Simulation summary

crystal & symmetry & functional & result & measured \\
\hline
ScPdAs & F$\bar{4}$3m, cubic & r2SCAN & calculated density 6.64 g/cm^3; E$_{hull}$ (compound itself excluded from the hull) 70 meV per atom; crystal binding energy relative to isolated atoms 4.80 eV atom⁻¹ & - \\
PdAuPbP$_{2}$ & Cmcm, orthorhombic & r2SCAN & calculated density 9.27 g/cm^3; E$_{hull}$ (compound itself excluded from the hull) 91 meV per atom; crystal binding energy relative to isolated atoms 3.67 eV atom⁻¹; density of states at the Fermi energy 0.35 per eV per atom & - \\
Cu$_{8}$Ni$_{4}$Fe$_{3}$AlS$_{16}$ & P$\bar{4}$, tetragonal & r2SCAN & calculated density 4.29 g/cm^3; E$_{hull}$ (compound itself excluded from the hull) 17 meV per atom; crystal binding energy relative to isolated atoms 4.09 eV atom⁻¹; density of states at the Fermi energy 0.23 per eV per atom & - \\
BaBiO3 & P21/c & r2SCAN & calculated density 7.50 g/cm^3; E$_{hull}$ (compound itself excluded from the hull) 70 meV per atom; crystal binding energy relative to isolated atoms 4.49 eV atom⁻¹ & BaBiO3 (orthorhombic): density = 7.88 g/cm³ \\
Hf3Tl2C2 & C2/m & r2SCAN & calculated density 13.15 g/cm^3; crystal binding energy relative to isolated atoms 6.15 eV atom⁻¹; density of states at the Fermi energy 0.474 per eV per atom & - \\
terbium(III) selenide & Fddd, orthorhombic & r²SCAN+rVV10 & calculated density 6.41 g/cm^3 & - \\
CsHf$_{5}$Zr$_{4}$N$_{10}$ & R$\bar{3}$m, rhombohedral & r2SCAN & calculated density 9.89 g/cm^3; E$_{hull}$ (compound itself excluded from the hull) 38 meV per atom; crystal binding energy relative to isolated atoms 6.95 eV atom⁻¹; density of states at the Fermi energy 0.15 per eV per atom & - \\
KV3O8 & P21/m & r²SCAN+rVV10 & calculated density 3.46 g/cm^3; crystal binding energy relative to isolated atoms 5.77 eV atom⁻¹ & - \\
Ta$_{6}$W$_{5}$Sn$_{2}$ & P4/mmm, tetragonal & r2SCAN & calculated density 15.69 g/cm^3; crystal binding energy relative to isolated atoms 7.29 eV atom⁻¹; density of states at the Fermi energy 0.705 per eV per atom & - \\
Th8C7O & Fm-3m & r2SCAN & calculated density 10.68 g/cm^3; crystal binding energy relative to isolated atoms 7.26 eV atom⁻¹; density of states at the Fermi energy 0.406 per eV per atom & - \\
CaRh3Be2 & P6/mmm & r2SCAN & calculated density 7.18 g/cm^3; crystal binding energy relative to isolated atoms 4.84 eV atom⁻¹; density of states at the Fermi energy 0.47 per eV per atom & - \\
Mg$_{5}$In$_{4}$Ga$_{4}$Se$_{17}$ & I$\bar{4}$, tetragonal & r²SCAN+rVV10 & calculated density 4.60 g/cm^3; crystal binding energy relative to isolated atoms 3.53 eV atom⁻¹ & - \\